Crystal, System, Functional, Remark, Energy of the final state relative to the neutral site alone and NH3 in the gas [eV]
O vacancy in the near-interface region of SiO2 on polar-face 4H-SiC, "3.1 Å into the amorphous SiO2 from interface 1, the Si face, (0001), of 4H-SiC against SiO2, total charge 0, reaction: Si-Si + NH3 → Si-NH2 + H-Si", HSE06, one path at one site in one model; the bonds that change differ from those named; an end point may not be fully relaxed; the products have a lower arrangement; not checked against measurements, 0.09